Calculated properties

According to GGA-PBEsol, ClI2K3 in No. 164 (+1.2% biaxial strain in the (11-20) plane) has a lowest zone-center optical phonon frequency (negative if imaginary) of 41.32 cm^-1, an orientationally averaged electronic relative permittivity ε_r,∞ of 2.790 and a long-wavelength refractive index n_∞ averaged over polarisation directions of 1.670. At the DFT-LDA level, CsAlH4 (cesium aluminum hydride) in No. 36 (remark: doubtful: it includes the strain energy of another functional's geometry) shows a ΔH_f of -0.3 eV/atom. In experiments on CsAlH4 (phase not stated), the formation enthalpy is -164.8 kJ/mol (single crystal).